Simulation summary

[r2SCAN ΔSCF on r2SCAN+rVV10 geometries] bare Co(0001), F atom (bonded to 3 Co of the surface; one of 2 alike) of reacted SF4 (split into F2S (on Co) and 2 × F (on Co)), coverage 1.19 per nm² (remark: not checked against measurements; other products may be lower): ΔEB(F 1s) + Φ(adsorbate-free surface), relative to the average over 4 F bonded to S in gaseous SF₄ = -5.16 eV, initial-state part of the F 1s shift (relative to F bonded to S in gaseous SF4, a mean over 4 such atoms, after adding the adsorbate-free surface's work function) = -1.38 eV, final-state (screening) part of the F 1s shift (relative to F bonded to S in gaseous SF4, a mean over 4 such atoms, after adding the adsorbate-free surface's work function) = -3.78 eV
[PBEsol ΔSCF on r2SCAN+rVV10 geometries] bare W(110), F atom (in F4W; bonded to W) of the adsorbed product of the step WF5* → WF4* + F* (earlier: WF6 dissociates at its bond to F), coverage 0.88 per nm² (remark: not checked against measurements; the product may have lower forms): ΔBE(F 1s) vs. F bonded to W in WF₆(g) (adsorbate-free surface work function Φ added) = -3.75 eV
[PBEsol ΔSCF on r2SCAN+rVV10 geometries] hydrogen-passivated Si(111) surface with one H per outermost Si atom, F atom (in C2H2F3O2; bonded to C; one of 3 alike) of reacted CF3COOH (turned into C2H2F3O2 (with H from the slab, on Si)), coverage 0.87 per nm² (remark: not checked against measurements; other products may be lower): ΔBE(F 1s) vs. F bonded to C in CF₃COOH(g) = -1.77 eV
[HSE06 ΔSCF on r2SCAN+rVV10 geometries] Si0.5Ge0.5(100), with OH on each dimer's Si and H on its Ge, on alternate sides of the row, F atom (bonded to Si of the surface; F-surface Si 1.61 Å; one of 2 alike) of reacted ClF3 (split into Cl (on Si) and 3 × F (on Si)), coverage 0.82 per nm² (remark: not checked against measurements; one random arrangement of the alloy; other products may be lower): ΔBE F 1s vs. gaseous ClF₃ reference averaged over 3 F atoms bonded to Cl = -3.73 eV
[r2SCAN ΔSCF on r2SCAN+rVV10 geometries] clean monoclinic HfO₂(1̄11) surface, F atom (bonded to Si, and to Hf of the surface; F-Si 1.80 Å, F-surface Hf 2.19 Å) of intact adsorbed SiF4, coverage 0.76 per nm² (remark: not checked against measurements; at best metastable, as a reacted form is lower): ΔBE(F 1s) vs. F bonded to Si in SiF₄(g) = -3.75 eV, F 1s CLS in the initial-state approximation, relative to F bonded to Si in isolated SiF₄ molecules = -1.43 eV, final-state component ΔE_final of the F 1s shift from F bonded to Si in SiF₄ gas = -2.32 eV
[PBEsol ΔSCF on r2SCAN+rVV10 geometries] β-Si₃N₄(101̄0) (4.5 NH₂/nm², 4.5 NH/nm²), F atom (bonded to W; one of 6 alike) of intact adsorbed WF6, coverage 0.76 per nm² (remark: not checked against measurements; a bond of the surface opens; less sure, as electrons probably drifted into a level that the hole pulls down): ΔBE(F 1s) vs. F bonded to W in WF₆(g) = -4.48 eV
[HSE06 ΔSCF on r2SCAN+rVV10 geometries] bare monoclinic ZrO2(-111), F atom (in CF; bonded to C) of reacted CF2 (split into CF (on O and Zr) and F (on Zr)), coverage 0.75 per nm² (remark: not checked against measurements; other products may be lower): ΔBE(F 1s) vs. F bonded to C in CF₂(g) = -3.44 eV
[HSE06 ΔSCF on r2SCAN+rVV10 geometries] clean MgO(100), F atom (bonded to 5 Mg of the surface) of the adsorbed product of the step WF6 → WF5* + F*, coverage 0.71 per nm² (remark: not checked against measurements; the product may have lower forms): ΔBE(F 1s) vs. F bonded to W in WF₆(g) = -3.36 eV
[r2SCAN ΔSCF on r2SCAN+rVV10 geometries] amorphous SiO₂ surface with Si-CH₃ species at an areal density of 4.1 nm⁻², F atom (in C4F5; bonded to C; F-C 1.36 Å; one of 4 alike) of reacted hexafluorobutadiene (split into C5H3F5 (with CH3 from the slab, with no bond to the surface) and F (on Si)), coverage 0.69 per nm² (remark: not checked against measurements; one small patch, and a learned potential made the glass; other products may be lower): ΔEB(F 1s) relative to gas-phase C₄F₆, F bonded to C at 1.31 Å = -2.58 eV, initial-state part of the F 1s shift (relative to F bonded to C in gaseous C4F6, F-C 1.31 Å) = -1.63 eV, final-state (screening) part of the F 1s shift (relative to F bonded to C in gaseous C4F6, F-C 1.31 Å) = -0.95 eV
[HSE06 ΔSCF on r2SCAN+rVV10 geometries] bare GaAs(110), F atom (bonded to Ga of the surface) of reacted F2 (split into F (on As) and F (on Ga)), coverage 0.74 per nm² (remark: not checked against measurements; other products may be lower): F 1s core-electron binding energy shift (ΔCEBE) relative to F bound to F in an isolated F₂ molecule = -8.69 eV
[PBEsol ΔSCF on r2SCAN geometries] 4H-silicon carbide [P6₃mc, No. 186], Fᵢ–S_C pair, 4H polytype, charge -1, on the C site with 4 Si at 1.88 to 1.90 Å, atom: F with 3 Si at 1.88 to 1.93 Å, 5 C at 2.29 to 2.35 Å and 1 S at 2.32 Å, part of the defect (remark: such values missed their lab check, which had only other elements): F 1s core-level shift with respect to F_C in the +1 charge state = -2.46 eV
[PBEsol ΔSCF on r2SCAN+rVV10 geometries] bare, distorted (100) surface of cubic TaN, F atom (bonded to Ta of the surface; one of 4 alike) of reacted SF4 (split into S (on Ta) and 4 × F (on Ta)), coverage 0.65 per nm² (remark: not checked against measurements; the thin slab distorts; the surface is metastable, as it has a lower form; the slab is probably too thin, so it may be 0.4 eV off; other products may be lower): ΔEB(F 1s) + Φ(adsorbate-free surface), relative to the average over 4 F bonded to S in gaseous SF₄ = -6.22 eV
[PBEsol ΔSCF on r2SCAN+rVV10 geometries] OH-terminated amorphous InGaZnO₄ (6.9 OH nm⁻²), F atom (in a molecule with no bond to the surface; bonded to Xe; accepting an H bond from O; one of 2 alike) of intact adsorbed XeF2, coverage 0.86 per nm² (remark: not checked against measurements; one small patch, and a learned potential made the glass; the surface is metastable, as it has a lower form; at best metastable, as a reacted form is lower; less sure, as electrons probably drifted into a level that the hole pulls down; a charge-transfer final state, so the main line may lie higher): ΔBE(F 1s) vs. F bonded to Xe in XeF₂(g) = -1.56 eV
[r2SCAN ΔSCF] cubic calcium fluoride [Fm3̄m, No. 225], Fᵢ–Na_Ca pair, charge 0, atom: F with 3 Ca at 2.30 to 2.32 Å, 1 Na at 2.50 Å and 1 F at 2.89 Å, 2.5 Å from the defect (remark: such values missed their lab check, which had only other elements): F 1s BE shift vs. pristine crystal = -0.44 eV, F 1s initial-state CLS vs. defect-free bulk = -0.45 eV, final-state term of the F 1s CLS (referenced to the defect-free bulk) = 0.01 eV
[PBEsol ΔSCF on r2SCAN geometries] rhombohedral LaAlO3 [R-3c], F on O's site next to a vacancy of La, charge -2, atom: F with 2 Al at 1.98 Å and 3 La at 2.70 to 2.93 Å, part of the defect (remark: such values missed their lab check, which had only other elements): F 1s core-level shift with respect to F_O in the +1 charge state = -0.72 eV
[all-electron r2SCAN ΔSCF on r2SCAN+rVV10 geometries] gaseous chlorine trifluoride (ClF3), F atom (bonded to Cl; F-Cl 1.71 Å; one of 2 alike), isolated molecule: ΔBE(F 1s) vs. F bonded to H in HF(g) = -2.00 eV
[r2SCAN ΔSCF on r2SCAN+rVV10 geometries] bare h-La₂O₃(0001), F atom (in F4S; bonded to S; F-S 1.63 Å) of reacted SF6 (split into F4S (on La) and 2 × F (on La)), coverage 0.83 per nm² (remark: not checked against measurements; other products may be lower; a little less sure, as it converged slowly): ΔBE(F 1s) vs. F bonded to S in SF₆(g) = -3.17 eV, final-state component ΔE_final of the F 1s shift from F bonded to S in SF₆ gas = -1.92 eV
[r2SCAN ΔSCF on r2SCAN+rVV10 geometries] bare AlN(10-10), F atom (in F4Mo; bonded to Mo, and to Al of the surface; F-Mo 2.24 Å, F-surface Al 1.78 Å) of reacted MoF6 (split into F4Mo (on Al and N) and 2 × F (on Al)), coverage 1.08 per nm² (remark: not checked against measurements; other products may be lower): ΔBE(F 1s) vs. F bonded to Mo in MoF₆(g) = -2.75 eV, F 1s CLS in the initial-state approximation, relative to F bonded to Mo in isolated MoF₆ molecules = -1.87 eV, final-state component ΔE_final of the F 1s shift from F bonded to Mo in MoF₆ gas = -0.88 eV